ZrHfO₄ (Pc), Sr replacing Hf, polar orthorhombic phase, Hf and Zr in alternate (001) planes, charge -1, spin 1/2, about C1 symmetry, nucleus: Hf with 7 O at 2.04 to 2.25 Å, 3.15 Å from the atom with the most spin by PBEsol on HSE06 geometries (remark: this charge is never the stable one; the isotropic part lacks core polarization) → isotropic hyperfine coupling constant of ¹⁷⁷Hf -6.23 MHz, ¹⁷⁷Hf anisotropic hyperfine parameter b (A∥ = a + 2b) -0.24 MHz
otherwise H-covered 3C-SiC(001)-2×1, reaction SiH3CH3(g) → SiH2CH3* + H* (dissociative adsorption) at the two atoms of one dimer (bare Si and bare Si), 1.52 nm² cell by r²SCAN+rVV10 → length of the newly formed Si-Si bond in the product 2.38 angstrom, length of the newly formed H-Si bond in the product 1.49 angstrom
intermediate local minimum on the potential energy surface of the gas-phase protolysis Rh(CH₂CHCH₂)(CO)₂ + PH₃ → Rh(PH₂)(CO)₂ + CH₃CHCH₂, singlet state, reacting bonds present: old Rh–C and new Rh–P only by PBE0-D3(BJ)//ωB97X-D3(BJ) (remark: not checked against measurements) → ΔH_298 with respect to the isolated reactants 23.1 kJ/mol
monoclinic HfO₂ (P2₁/c), S replacing O next to W replacing Hf, charge-state-specific ground-state geometry by r2SCAN meta-GGA (remark: not checked against measurements) → relaxation volume of the defect with charge +1, electron chemical potential at the VBM 9.8 Å3, V_rel (q = +1, EF = CBM) 10.7 Å3